formula & system & functional & remark & ΔE_ads of the pre-reaction complex (negative when bound) [eV] & E_rxn (non-interacting reactants to non-interacting products) [eV] & net energy change for adsorption plus surface reaction, starting from separated reactants and excluding product desorption [eV] & desorption energy E_des of the gaseous product [eV] \\
\hline
α-cristobalite SiO2(101) with 4.9 single silanols per nm² & reaction Ta-O-H* + InMe3 → Ta-O-InMe2* + CH4 (next cycle's ligand exchange; following O-H* + TaCl5 → O-TaCl4* + HCl and then O-TaCl4* + H2O → O-TaCl3(OH)* + HCl and then O-TaCl3(OH)* + H2O → O-TaCl2(OH)2* + HCl and then O-TaCl2(OH)2* + H2O → O-TaCl(OH)3* + HCl and then O-TaCl(OH)3* + H2O → O-Ta(OH)4* + HCl; the grafted Ta is bonded to one O and one OH of the surface), 1.63 nm² cell & RPBE//r2SCAN+rVV10 & not checked against measurements & 0.00 & -1.39 & -1.32 & -0.07 \\
(2×1) dimer reconstruction of silicon (100) bearing one chemisorbed hydrogen atom on each dimer atom & reaction Si-H* + PCl3 → Si-PCl2* + HCl (ligand exchange on a hydrogen-ended surface), 1.18 nm² cell & r2SCAN+rVV10 & not checked against measurements & -0.33 & -0.14 & -0.30 & 0.16 \\